Calculated properties

Ru2Nb2CN (space group Imma) by r²SCAN => mean distance from C to its 6 nearest neighbours 2.153 Å
Sc8Si4CN (space group Cmmm) by r²SCAN => mean distance from C to its 6 nearest neighbours 2.210 Å
Nb8B3C (space group C2/m) by r²SCAN => mean distance from C to its 6 nearest neighbours 2.200 Å, mean distance from B to its 6 nearest neighbours 2.252 Å
Ag2Ca4CN (space group Amm2) by r²SCAN => mean distance from C to its 6 nearest neighbours 2.539 Å
Zr4C2N (space group Cmmm) by r²SCAN => mean distance from C to its 6 nearest neighbours 2.338 Å
Cr3Mo3W6C7N5 (space group P1) by GGA-PBEsol => mean distance from C to its 6 nearest neighbours 2.144 Å
Hf3Sc2YC5N (space group P1) by r²SCAN => mean distance from C to its 6 nearest neighbours 2.355 Å
Zr6C5O (space group C2/m) by r²SCAN => mean distance from C to its 6 nearest neighbours 2.338 Å
MoNbHf4C2N4 (space group P1) by r²SCAN => mean distance from C to its 6 nearest neighbours 2.253 Å
W4V8Zr4C5N3 (space group Fmm2) by r²SCAN => mean distance from C to its 6 nearest neighbours 2.197 Å